First-principles data

Formula & Space group & System & Functional & Result \\
\hline
BaVO6P & P21/c & (010) surface, O termination above Ba & r²SCAN & change in distance of the outermost O atoms from the slab midplane on relaxation -0.29 Å \\
FeO & C2/c & (10-1) surface, ending in FeO over FeO & r²SCAN+U & change in distance of the outermost O atoms from the slab midplane on relaxation 0.00 Å; change in distance of the outermost Fe atoms from the slab midplane on relaxation -0.03 Å \\
Magnéli phase V5O9 & P-1 & (10-1) surface, ending in O over O, O and 2 V & r²SCAN & change in distance of the outermost O atoms from the slab midplane on relaxation 0.02 Å \\
BeMgTe2 & I-42d & (101) surface, a half-occupied layer of Te termination above Be & r²SCAN+rVV10 & change in distance of the outermost Te atoms from the slab midplane on relaxation 0.19 Å \\
VK2O2F3 & Pnma & (100) surface, 2 O termination above K, F, V and KF & r²SCAN & change in distance of the outermost O atoms from the slab midplane on relaxation -0.03 Å \\
C12H36AgBiI12N4 & P-1 & (001) surface, ending in I over I and H & r²SCAN+rVV10 & change in distance of the outermost I atoms from the slab midplane on relaxation -0.17 Å \\
rhombohedral elemental antimony & R-3m & (0001) surface, Sb termination above Sb & r²SCAN+rVV10 & change in distance of the outermost Sb atoms from the slab midplane on relaxation 0.06 Å \\
divanadium pentoxide (V2O5) & Pnma & (001) surface, a half-occupied layer of O termination above O, O, V, 2 O, V, V, 2 O, V, O, O, 2 O and O & r²SCAN+rVV10 & change in distance of the outermost O atoms from the slab midplane on relaxation -0.04 Å \\
In4Se3S2 & C2/m & (101) surface, In4Se3S2 termination above In4Se3S2 & r²SCAN+rVV10 & change in distance of the outermost S atoms from the slab midplane on relaxation 0.18 Å \\
Ti2GeC MAX phase & P63/mmc & (10-10) surface, Ge (out of Ti2Ge) termination above 2 Ti (out of Ti2Ge) and 2 C & r²SCAN & change in distance of the outermost Ge atoms from the slab midplane on relaxation -0.08 Å \\
La3Sn & Pm-3m & (110) surface, ending in half a plane of La over LaSn & r²SCAN & change in distance of the outermost La atoms from the slab midplane on relaxation -0.17 Å \\
NiHoSi2 & Cmcm & (131) surface, Ni termination above Si & r²SCAN & change in distance of the outermost Ni atoms from the slab midplane on relaxation -0.30 Å \\
CuY2O4 & Cmce & (311) surface, a half-occupied layer of O termination above 2 O and O & r²SCAN & change in distance of the outermost O atoms from the slab midplane on relaxation -0.45 Å \\
AgMo3O6(PO4)2 & P21/m & (10-1) surface, ending in O over MoO3 & r²SCAN+U & change in distance of the outermost O atoms from the slab midplane on relaxation 0.87 Å \\
Ca2InGaN2 & P4mm & (100) surface, ending in half a plane of CaGaN over CaInN & r²SCAN & change in distance of the outermost Ca atoms from the slab midplane on relaxation -0.23 Å; change in distance of the outermost Ga atoms from the slab midplane on relaxation -0.08 Å; change in distance of the outermost N atoms from the slab midplane on relaxation -0.31 Å \\
Ba4Hf3O10 & I4/mmm & (100) surface, ending in Ba4Hf3O10 over Ba4Hf3O10 & r²SCAN & change in distance of the outermost Hf atoms from the slab midplane on relaxation -0.13 Å; change in distance of the outermost Ba atoms from the slab midplane on relaxation -0.13 Å \\
InNi2Zr2 & P4/mbm & (100) surface, Zr termination above Ni & r²SCAN & change in distance of the outermost Zr atoms from the slab midplane on relaxation -0.20 Å \\
NiAs-type scandium monotelluride & P63/mmc & (0001) surface, a half-occupied layer of Te termination above Sc & r²SCAN+rVV10 & change in distance of the outermost Te atoms from the slab midplane on relaxation -0.06 Å \\
ScSiSe3 & R-3 & (0001) surface, ending in 3 Se over Si & r²SCAN+rVV10 & change in distance of the outermost Se atoms from the slab midplane on relaxation 0.01 Å \\
thortveitite-type dimanganese diphosphate & - & (010) surface, Mn termination above 2 O & r²SCAN+U & change in distance of the outermost Mn atoms from the slab midplane on relaxation -0.27 Å \\
V2CaO4 & P21/c & (010) surface, O termination above O and Ca & r²SCAN+U & change in distance of the outermost O atoms from the slab midplane on relaxation -0.13 Å \\
Ta2Sm2O7Cl2 & C2/m & (001) surface, a half-occupied layer of O termination above Cl & r²SCAN & change in distance of the outermost O atoms from the slab midplane on relaxation 0.04 Å \\
Ag2SnTe3 & Cmc21 & (110) surface, ending in AgSnTe2 over Ag2Te2 & r²SCAN+rVV10 & change in distance of the outermost Ag atoms from the slab midplane on relaxation -0.81 Å; change in distance of the outermost Sn atoms from the slab midplane on relaxation -0.71 Å \\
Gd2Ge2O7 & C2/m & (010) surface, ending in Gd over 2 O & r²SCAN & change in distance of the outermost Gd atoms from the slab midplane on relaxation -0.25 Å \\